{"formula": "ZrO₂:Gd (Pca2₁, 6.25% cation-site substitution, 1.56% of O sites vacant for charge balance)", "case": "(111) film, +2% biaxial strain, one Zr₃₀Gd₂O₆₃ SQS", "xc": "r2SCAN+rVV10", "Born effective charge Z* of Gd (average) [e]": 4.05, "Born effective charge Z* of Zr (average) [e]": 5.35, "Born effective charge Z* of O (average) [e]": -2.67}